{"compound": "barium lead fluoride Ba₂PbF₆", "space_group": "Immm, orthorhombic", "method": "r2SCAN+SOC", "computed bandgap [eV]": 4.9}